[PBEsol on HSE06 geometries] wurtzite GaN, substitutional Zn impurity at the Ga site next to a substitutional Be impurity at the Ga site, charge -1, spin 1/2, about C1 symmetry, nucleus: Ga with 4 N at 1.95 to 1.97 Å, 4.59 Å from the atom with the most spin (remark: the isotropic part lacks core polarization): Fermi contact term for ⁶⁹Ga = 1.97 MHz, b(⁶⁹Ga) (axial hf term, A∥ = a + 2b) = 4.60 MHz